First-principles data

Task: estimate the DFT (r2SCAN) result for monoclinic Sr2CN2I2 (C2/m).
Answer: formation energy -1.51 eV per atom

Q: What does DFT (r2SCAN) give for HfPdIn (P63/mmc)?
A: The calculated energy gap is 0.00 eV.

Task: estimate the HSE06+D3(BJ) result for Hf2TaSe4Te2 (P3m1) (-1% uniaxial strain along [1-100]).
Answer: calculated energy gap 0.00 eV

Task: estimate the HISS result for Mo2GaC (R3m).
Answer: lowest optical-branch frequency at the BZ center (negative for an imaginary mode) 120.0 1/cm

Q: What does DFT (PBEsol) give for orthorhombic IrRhIn2 (Pmmm) (remark: without LO-TO splitting)?
A: The highest-frequency Γ mode without LO–TO splitting is 201 1/cm.

Q: What does DFT (r2SCAN) give for LiLa2AuO2Te2 (P-4m2) (+0.75% biaxial strain in the (001) plane) (remark: without LO-TO splitting)?
A: The highest-frequency Γ mode without LO–TO splitting is 403 1/cm.

Q: What does DFT (r2SCAN) give for rhombohedral AlB4N3P2 (R3m) (-2% biaxial strain in the (0001) plane)?
A: The energy relative to the unstrained structure is 13.33 meV per atom and the avg. in-plane stress (+ = tension) is -11.87 GPa.

Q: What does DFT (r2SCAN) give for tetragonal YTe2 (P4/nmm)?
A: The calculated energy gap is 0.00 eV.